PBEsol on rescaled r2SCAN geometries run on RuO2 (space group No. 136), migration of the sulfur interstitial (remark: not checked against measurements; run without spin, though r2SCAN would give the crystal moments; a lower path may have been missed) finished: migration energy for three-dimensional diffusion excluding zero-point energy = 1.09 eV, activation energy for three-dimensional migration including r2SCAN zero-point energy = 1.02 eV
PBEsol on rescaled r2SCAN geometries run on Ta2N (space group No. 162), migration of the bromine interstitial (remark: not checked against measurements; the lowest interstitial has a host atom off its site, which may take a high barrier to reach; in the undisturbed crystal it would dissolve less, bind to vacancies more strongly and perhaps move faster; the small cell strains the interstitial, raising its energy; the small cell strains the saddle, raising its energy; reaching this path from the most stable site may cost more) finished: migration energy for three-dimensional diffusion excluding zero-point energy = 2.39 eV, activation energy for three-dimensional migration including r2SCAN zero-point energy = 2.39 eV
r2SCAN+rVV10 on rescaled r2SCAN geometries run on Ta (space group Im-3m), He migration by the interstitial mechanism (remark: not checked against measurements) finished: migration energy for three-dimensional diffusion excluding zero-point energy = 0.10 eV, activation energy for three-dimensional migration including r2SCAN zero-point energy = 0.09 eV
r2SCAN+rVV10 on rescaled r2SCAN geometries run on NiSi (space group No. 62), migration of the oxygen interstitial (remark: not checked against measurements) finished: migration energy for three-dimensional diffusion excluding zero-point energy = 0.94 eV, activation energy for three-dimensional migration including r2SCAN zero-point energy = 0.90 eV
r2SCAN+rVV10 on rescaled r2SCAN geometries run on ZrN (space group No. 225), migration of the oxygen interstitial (remark: not checked against measurements) finished: migration energy for three-dimensional diffusion excluding zero-point energy = 2.41 eV, activation energy for three-dimensional migration including r2SCAN zero-point energy = 2.37 eV
r2SCAN+rVV10 on rescaled r2SCAN geometries run on IrSi (space group No. 62), migration of the argon interstitial, via a kick-out step in which Ar replaces a lattice Si atom (remark: not checked against measurements; the small cell strains the interstitial, raising its energy; the small cell strains the saddle, raising its energy; a lower path may have been missed) finished: migration energy for three-dimensional diffusion excluding zero-point energy = 3.28 eV, activation energy for three-dimensional migration including r2SCAN zero-point energy = 3.27 eV
DFT (r2SCAN) run on Ni3Al (space group No. 221), migration of the helium interstitial (remark: not checked against measurements; run without spin, though r2SCAN would give the crystal moments) finished: migration energy for three-dimensional diffusion excluding zero-point energy = 0.69 eV, ZPE-corrected migration barrier for 3D diffusion = 0.70 eV
PBEsol on rescaled r2SCAN geometries run on NbN (space group P-6m2), F migration by the interstitial mechanism (remark: not checked against measurements) finished: migration energy for three-dimensional diffusion excluding zero-point energy = 3.96 eV, activation energy for three-dimensional migration including r2SCAN zero-point energy = 3.92 eV
r2SCAN+rVV10 on rescaled r2SCAN geometries run on TiSi2 (space group No. 63), migration of the sulfur interstitial, via a kick-out step in which S replaces a lattice Si atom (remark: not checked against measurements; an unconverged hop may be higher) finished: migration energy for three-dimensional diffusion excluding zero-point energy = 1.38 eV, activation energy for three-dimensional migration including r2SCAN zero-point energy = 1.35 eV
r2SCAN+rVV10 on rescaled r2SCAN geometries run on NbB2 (space group P6/mmm), F migration by the interstitial mechanism (remark: not checked against measurements; the real crystal is probably full of vacancies, unlike this ideal one) finished: migration energy for three-dimensional diffusion excluding zero-point energy = 1.02 eV, activation energy for three-dimensional migration including r2SCAN zero-point energy = 1.00 eV
RPBE on rescaled r2SCAN geometries run on Mo2C (space group No. 60), migration of the oxygen interstitial (remark: not checked against measurements; the lowest interstitial has a host atom off its site, which may take a high barrier to reach; in the undisturbed crystal it would dissolve less, bind to vacancies more strongly and perhaps move faster; reaching this path from the most stable site may cost more) finished: migration energy for three-dimensional diffusion excluding zero-point energy = 1.94 eV, activation energy for three-dimensional migration including r2SCAN zero-point energy = 1.91 eV
RPBE on rescaled r2SCAN geometries run on Ti2N (space group No. 136), migration of the bromine interstitial (remark: not checked against measurements; the small cell strains the saddle, raising its energy) finished: migration energy for three-dimensional diffusion excluding zero-point energy = 2.15 eV, activation energy for three-dimensional migration including r2SCAN zero-point energy = 2.14 eV
DFT (r2SCAN) run on PtAl2 (space group No. 225), migration of the sulfur interstitial, at the energy minimum S displaces one Pt atom and sits on its lattice site (remark: not checked against measurements; the lowest interstitial has a host atom off its site, which may take a high barrier to reach; in the undisturbed crystal it would dissolve less, bind to vacancies much more strongly and perhaps move faster) finished: migration energy for three-dimensional diffusion excluding zero-point energy = 2.29 eV, ZPE-corrected migration barrier for 3D diffusion = 2.30 eV
r2SCAN+rVV10 on rescaled r2SCAN geometries run on RhAl (space group Pm-3m), Ar migration by the interstitial mechanism (remark: not checked against measurements; the small cell strains the interstitial, raising its energy; the small cell strains the saddle, raising its energy; a lower path may have been missed) finished: migration energy for three-dimensional diffusion excluding zero-point energy = 0.25 eV, activation energy for three-dimensional migration including r2SCAN zero-point energy = 0.24 eV
PBEsol on rescaled r2SCAN geometries run on Mo3Al (space group Pm-3n), Ar migration by the interstitial mechanism (remark: not checked against measurements) finished: migration energy for three-dimensional diffusion excluding zero-point energy = 0.43 eV, activation energy for three-dimensional migration including r2SCAN zero-point energy = 0.43 eV
RPBE run on Co (space group P63/mmc), He migration by the interstitial mechanism, ferromagnetic (remark: not checked against measurements) finished: migration energy for three-dimensional diffusion excluding zero-point energy = 0.15 eV, ZPE-corrected migration barrier for 3D diffusion = 0.13 eV